{"formula": "gaseous MnH(CO)", "case": "name: carbonylhydridomanganese", "xc": "G0W0@ωB97X-D3(BJ)//ωB97X-D3(BJ)", "remark": "not checked against measurements", "binding energy of occupied level 13 (counted from the highest, with levels of like energy grouped) [eV]": 34.5}
{"formula": "cadmoselite (CdSe)", "case": "Bi_Se center", "xc": "r2SCAN+rVV10 with HSE06 band edges", "remark": "a charge may not be stable; this method missed its lab check", "highest stable charge [e]": 3}
{"formula": "B1 SrO with 1 substitutional Ba on the Sr sublattice per 16-formula-unit supercell", "case": "stress-free, space group Im-3m", "xc": "GGA-PBEsol", "remark": "not checked against measurements", "lowest zone-center optical phonon (32-atom cell, no LO-TO splitting) [cm-1]": 91, "highest zone-center optical phonon (32-atom cell, no LO-TO splitting) [cm-1]": 431}
{"formula": "the reaction Ti(CH3CH(CH3)O)4* → Ti(CH3CH(CH3)O)3* + CH3CH(CH3)O* on Si-terminated C54-TiSi2(111) precovered with 13.2 H per nm²", "case": "1.82 nm² cell", "xc": "harmonic transition-state theory on optB88-vdW//rev-vdW-DF2", "remark": "the same calculation in rev-vdW-DF2 missed its lab check on clean surfaces' barriers; the layer has a lower arrangement that the search missed; the saddle has no imaginary mode on a rigid slab; the surface itself rearranges; the search may have missed a lower arrangement of the layer; may include a further rebuilding of the surface; any barrier to entering the layer is left out; may be too fast, as any rise to the separated fragments isn't counted", "log10 of the reaction probability per collision from the gas (300 °C, if the layer doesn't block it)": -1.5}
{"formula": "amorphous InGaZnO₄ with a low mass density of 5.24 g cm⁻³", "case": "Zn atom (neighbours O at 1.84, 1.90, 2.04 and 2.16 Å; nearest metal In at 3.00 Å; 3.02 Å from the defect) at interstitial H (charge +1; as a hydroxyl; nearest metals Zn at 2.5 Å, In at 2.7 Å, Zn at 3.0 Å, Zn at 3.1 Å and Ga at 3.4 Å)", "xc": "HSE06 on r2SCAN geometries", "remark": "such values missed their lab check; a learned potential made the glass; includes a lasting rearrangement of the glass", "quadrupole coupling C_Q of ⁶⁷Zn [MHz]": 35.4, "field-gradient asymmetry η": 0.61}
{"formula": "a-InZnO (In:Zn = 2:1)", "case": "In atom (bonded to 5 O; 3.92 Å from the defect) at an O vacancy holding one H (charge +1; as H on metal; the missing O was bonded to 2 In and 2 Zn; nearest metals Zn at 2.2 Å, Zn at 2.3 Å, In at 2.3 Å, In at 2.6 Å and In at 3.0 Å)", "xc": "r²SCAN", "remark": "not checked against measurements; a learned potential made the glass; without the cell's charged background, about 0.2 eV higher per unit of positive charge; with the core hole its sign may differ", "initial-state In 1s binding-energy shift (relative to its element's mean in the defect-free film) [eV]": 0.05, "initial-state In 1s binding-energy shift (relative to the same atom without the defect) [eV]": 0.13}
{"formula": "monoclinic HfO₂", "case": "Lu_Hf-W_Hf pair, charge 0, spin 1/2, about C1 symmetry, nucleus: Hf with 7 O at 2.04 to 2.32 Å, 3.41 Å from the atom with the most spin", "xc": "DD-PBE0 on HSE06 geometries", "remark": "hardly checked against measurements for such a metal; the isotropic part lacks core polarization", "isotropic ¹⁷⁷Hf hyperfine coupling a [MHz]": 7.07, "axial ¹⁷⁷Hf hyperfine coupling b (A∥ = a + 2b) [MHz]": 0.78}
{"formula": "slab of Ge(111) whose top-layer atoms are each capped with one H", "case": "etch step (*Ge)Si(OH)3 + HF(g) → *GeH + SiF(OH)3(g) (HF breaking the last Si-Ge back bond), 1.25 nm² cell", "xc": "r2SCAN+rVV10", "Si-F distance at the transition state (a bond that the reaction forms) [Å]": 2.09, "Ge-H distance at the transition state (a bond that the reaction forms) [Å]": 1.79, "F-H distance at the transition state (a bond that the reaction breaks) [Å]": 1.27, "Si-Ge distance at the transition state (a bond that the reaction breaks) [Å]": 2.72, "lower bound on the transition state's imaginary frequency [cm-1]": 852}
{"formula": "gaseous Hf(CH3)2CpCl", "xc": "ωB97X-D3(BJ)", "dipole moment [D]": 2.78}
{"formula": "Mo-segregated Ru(0001)/TiN(001) coincidence interface", "case": "one solute atom per 1.01 nm², matched at 16:11 surface cells, rotated by 4.3°, TiN strained by 3.1% and -0.2%", "xc": "r²SCAN", "remark": "this method missed its lab check; an idealized interface, with no sites tried inside the TiN", "Rice-Wang change in the work of separation per solute atom (negative if embrittling) (solute on the Ru fracture surface) [eV]": -0.10, "change in the work of separation per area (solute on the Ru fracture surface) [J/m²]": -0.02}
{"formula": "an O vacancy in amorphous In-Ga oxide (In:Ga = 1:2)", "case": "180-atom sample no. 3", "xc": "r2SCAN + transition-state theory", "remark": "a learned potential made the glass; not checked against measurements", "log10 of the diffusivity's Arrhenius prefactor in cm²/s (charge +2, 100 to 400 °C)": -0.7}
{"formula": "ordered Hf₀.₅Zr₀.₅O₂", "sg": "#7", "case": "Al_Hf-W_Hf pair, an ordered alloy, in its lowest form at each charge", "xc": "r²SCAN", "remark": "not checked against measurements", "relaxation volume (charge 0) [Å³]": -6.5}